rVV10 run on triclinic C14H8Hg2I4S6 [No. 2], ε_biax = +2.25% in the (001) plane, all other strains zero finished: calculated energy gap = 1.67 eV